First-principles data

Al3In9P2Sb10 (Cm, No. 8); HSE06 (remark: doubtful: it includes the strain energy of another functional's geometry); mixing energy relative to In6PSb5 and Al6PSb5 in the Pmm2 structure: 0.228 meV per atom